DFT results

r2SCAN with HSE06 band edges gives Ag on Zr's site in ZrO2 in Pca21 (with the pure elements as reservoirs) (remark: not checked against measurements) a defect formation energy at mid-gap of 10.67 eV and an equilibrium charge state for a mid-gap Fermi level of -2 e.
rev-vdW-DF2 with HSE06 band edges gives substitutional tin on the carbon site in 4H-SiC (2b site, 4 Si neighbours, mean distance 1.88 Å, μ$_i$ = μ$_i$(elemental phase)) (remark: not converged with the cell's size; not checked against measurements) a defect formation energy at mid-gap of 8.10 eV and an equilibrium charge state for a mid-gap Fermi level of 0.00 e.
HSE06 predicts that interstitial H in HfZrO4 in P-1 (an ordered alloy, with the pure elements as reservoirs) (remark: a lower state may be missing; not checked against measurements) has a defect formation energy at mid-gap of -0.01 eV, an equilibrium charge state for a mid-gap Fermi level of 1 e, a defect formation energy at the valence band maximum (q = +1) of -2.74 eV and a defect formation energy at the valence band maximum (q = -1) of 5.37 eV.